First-principles data

At the r²SCAN level, In2PAs [C2/m] shows a directional harmonic mean hole mass ⟨1/m_h*⟩⁻¹ of 0.111 m0.

According to PBEsol, KNO2 [C2] (remark: doubtful) has a directional harmonic mean hole mass ⟨1/m_h*⟩⁻¹ of 5.952 m0.